Calculated properties

compound & space group & case & theory & remark & result \\
\hline
MnNiSn & F-43m & - & DFT (PBEsol) & - & D(E) averaged from about 0.2 eV below to about 0.2 eV above EF 0.560 states/eV per atom; mean magnitude of the group velocity on the Fermi surface 4.768 10⁵ m/s; spin polarization P close to the Fermi level 9.98 %; VRH shear modulus G 44.43 GPa; E_Hill 117.7 GPa; c11 170.7 GPa \\
Hf4VN4 & #87 & - & TM & - & D(E) averaged from about 0.2 eV below to about 0.2 eV above EF 0.383 states/eV per atom \\
ZrIrCoZn & #216 & - & r2SCAN meta-GGA & - & D(E) averaged from about 0.2 eV below to about 0.2 eV above EF 0.233 states/eV per atom; mean magnitude of the group velocity on the Fermi surface 3.319 10⁵ m/s \\
WSnS2Te2 & #8 & isolated sheet, 2 layers & optB88-vdW & - & D(E) averaged from about 0.2 eV below to about 0.2 eV above EF 0.390 states/eV per atom \\
In3B2PAs4 & #44 & - & MS1 & - & D(E) averaged from about 0.2 eV below to about 0.2 eV above EF 0.020 states/eV per atom \\
VTe3 & #11 & isolated sheet, 1 layer & rev-vdW-DF2 & - & D(E) averaged from about 0.2 eV below to about 0.2 eV above EF 0.665 states/eV per atom; spin polarization P close to the Fermi level 33.45 %; largest local spin magnetic moment μ_spin 0.656 μB \\
Cu5Al4 & #139 & - & r2SCAN+rVV10 & - & D(E) averaged from about 0.2 eV below to about 0.2 eV above EF 0.270 states/eV per atom \\
SrPtGa3 (100) & #63 & 9.4 Å film & GAM & doubtful & D(E) averaged from about 0.2 eV below to about 0.2 eV above EF 0.404 states/eV per atom \\
RhSb & - & slab model of the (001) surface, about 10 Å thick, with Ge for the outermost Sb & HISS & doubtful & D(E) averaged from about 0.2 eV below to about 0.2 eV above EF 0.329 states/eV per atom \\
TiTa2WN4 & #156 & - & r2SCAN+D3(BJ)+SOC & - & D(E) averaged from about 0.2 eV below to about 0.2 eV above EF 0.246 states/eV per atom \\
Sb4Se3Te3 (100) & #71 & 8.5 Å film & BLYP & doubtful & D(E) averaged from about 0.2 eV below to about 0.2 eV above EF 0.388 states/eV per atom \\
Ni3Fe (0001) & #194 & 6.0 Å film & r2SCAN meta-GGA & - & D(E) averaged from about 0.2 eV below to about 0.2 eV above EF 0.728 states/eV per atom; largest local spin magnetic moment μ_spin 3.251 μB \\
Mg2Zn3Al2 (110) & #12 & 11.1 Å film & HSE06 hybrid DFT & - & D(E) averaged from about 0.2 eV below to about 0.2 eV above EF 0.301 states/eV per atom \\
Sr2Ga3 (100) & #43 & 7.8 Å film & DFT (PBEsol) & - & D(E) averaged from about 0.2 eV below to about 0.2 eV above EF 0.635 states/eV per atom \\
TaWS2Se2 & #8 & isolated sheet, 1 layer & rVV10 & - & D(E) averaged from about 0.2 eV below to about 0.2 eV above EF 0.531 states/eV per atom \\
Y2Ni6B (111) & #225 & 4.5 Å film & WC & - & D(E) averaged from about 0.2 eV below to about 0.2 eV above EF 0.587 states/eV per atom \\
MgSc3Au2 & #123 & - & MS-B86bl & - & D(E) averaged from about 0.2 eV below to about 0.2 eV above EF 0.744 states/eV per atom \\
Ti2Nb3N5 & #139 & - & DFT (PBEsol) & - & D(E) averaged from about 0.2 eV below to about 0.2 eV above EF 0.438 states/eV per atom \\
AuAgIn4 (101) & #123 & 7.6 Å film & r2SCAN meta-GGA & - & D(E) averaged from about 0.2 eV below to about 0.2 eV above EF 0.454 states/eV per atom \\
TaRu3 & - & slab model of the (0001) surface, about 9 Å thick, with Al for the outermost Ru & r2SCAN meta-GGA & - & D(E) averaged from about 0.2 eV below to about 0.2 eV above EF 0.810 states/eV per atom \\
Ti2Nb2CN3 & #99 & - & HSE06 hybrid DFT & - & D(E) averaged from about 0.2 eV below to about 0.2 eV above EF 0.333 states/eV per atom \\
BaPdSiGe2 & #107 & - & v2-sregTM & - & D(E) averaged from about 0.2 eV below to about 0.2 eV above EF 0.396 states/eV per atom \\
YbAu3 (001) & #59 & 5.2 Å film & MS-PBEl & doubtful: the cells may differ in a second way, such as a distortion that only some of them made, so their differences needn't come from the stated change & D(E) averaged from about 0.2 eV below to about 0.2 eV above EF 0.217 states/eV per atom \\
BaMgPt2Al (100) & #119 & 6.4 Å film & MVS & - & D(E) averaged from about 0.2 eV below to about 0.2 eV above EF 0.494 states/eV per atom \\